Calculated properties

[DFT-r2SCAN] ZnIn2SnN4 (I-4): volume per atom = 15 Å^3/atom
[DFT (LDA)] RbKS5 (Cm), at 4.5 GPa: calculated lowest direct bandgap = 0.867 eV
[DFT-r2SCAN] NbAl7 (P2/m) (remark: doubtful): electronic density of states near the Fermi level (within about 0.2 eV) = 0.468 states/eV per atom
[DFT-PBEsol] CsLiTe (P-6m2): GH = 11.37 GPa, E_Hill = 28.20 GPa, elastic stiffness c11 = 36.97 GPa, elastic stiffness c12 = 13.16 GPa, elastic stiffness c13 = 8.09 GPa
[DFT-HSE06] Ge3C (R-3m), +0.8% biaxial strain in the (0001) plane: calculated bandgap = 0.0 eV
[Stillinger-Weber (force field)] CdHg2SeTe2 (P3m1) (remark: without LO-TO splitting): highest optical phonon frequency at Γ = 204 cm-1
[DFT-HSE06] MnFeIr6Al4 (C2/m): volume per atom = 14 Å^3/atom
[DFT-HSE06] Ag4TiTe4 (I-42m): me* = 0.86 m_e